{"compound": "La1 O6 Sb1 Ti1", "space_group": "P312", "method": "r2SCAN", "Vzz at the La nucleus [×10²¹ V/m²]": -6.26, "La quadrupolar asymmetry parameter ηQ": 0.00, "absolute value of eQV_zz/h at the lanthanum nucleus [MHz]": 31.2, "highest zero-field quadrupole resonance frequency of the La nuclei [MHz]": 6.68, "Vzz at the Ti nucleus [×10²¹ V/m²]": 1.18, "Ti quadrupolar asymmetry parameter ηQ": 0.00}
{"compound": "P1 Te2 Y4 Zn1", "space_group": "P2/m", "method": "r2SCAN+rVV10", "Vzz at the Zn nucleus [×10²¹ V/m²]": -4.51, "Zn quadrupolar asymmetry parameter ηQ": 0.55, "absolute value of eQV_zz/h at the zinc nucleus [MHz]": 13.3, "highest zero-field quadrupole resonance frequency of the Zn nuclei [MHz]": 3.79, "Vzz at the P nucleus [×10²¹ V/m²]": 0.47, "P quadrupolar asymmetry parameter ηQ": 0.22}
{"compound": "SrGa2Sn2", "space_group": "I4/mmm", "method": "r2SCAN", "Vzz at the Sr nucleus [×10²¹ V/m²]": -1.25, "Sr quadrupolar asymmetry parameter ηQ": 0.00, "absolute value of eQV_zz/h at the strontium nucleus [MHz]": 9.23, "highest zero-field quadrupole resonance frequency of the Sr nuclei [MHz]": 1.54, "Vzz at the Ga nucleus [×10²¹ V/m²]": -5.51, "Ga quadrupolar asymmetry parameter ηQ": 0.00}
{"compound": "Cu4 Ga1 Zn5", "space_group": "C2/m", "method": "r2SCAN", "Vzz at the Ga nucleus [×10²¹ V/m²]": 11.4, "Ga quadrupolar asymmetry parameter ηQ": 0.01, "absolute value of eQV_zz/h at the gallium nucleus [MHz]": 47.1, "highest zero-field quadrupole resonance frequency of the Ga nuclei [MHz]": 23.5}
{"compound": "Ge1 Pd2 Zr1", "space_group": "Cmcm", "method": "r2SCAN", "Vzz at the Pd nucleus [×10²¹ V/m²]": 4.11, "Pd quadrupolar asymmetry parameter ηQ": 0.88, "absolute value of eQV_zz/h at the palladium nucleus [MHz]": 65.7, "highest zero-field quadrupole resonance frequency of the Pd nuclei [MHz]": 17.7, "Vzz at the Zr nucleus [×10²¹ V/m²]": -3.10, "Zr quadrupolar asymmetry parameter ηQ": 0.41}
{"compound": "Sc4CoIn3", "space_group": "P4/mmm", "method": "r2SCAN", "Vzz at the Co nucleus [×10²¹ V/m²]": 3.61, "Co quadrupolar asymmetry parameter ηQ": 0.00, "absolute value of eQV_zz/h at the cobalt nucleus [MHz]": 36.6, "highest zero-field quadrupole resonance frequency of the Co nuclei [MHz]": 7.85}
{"compound": "C2 F1 Y2", "space_group": "C2/c", "method": "r2SCAN", "Vzz at the Y nucleus [×10²¹ V/m²]": -6.09, "Y quadrupolar asymmetry parameter ηQ": 0.87, "Vzz at the C nucleus [×10²¹ V/m²]": -2.97, "C quadrupolar asymmetry parameter ηQ": 0.53, "Vzz at the F nucleus [×10²¹ V/m²]": -3.90, "F quadrupolar asymmetry parameter ηQ": 0.32}
{"compound": "Ni3 O16 P4 Sn1", "space_group": "Pm", "method": "r2SCAN+U", "Vzz at the Sn nucleus [×10²¹ V/m²]": 7.76, "Sn quadrupolar asymmetry parameter ηQ": 0.72}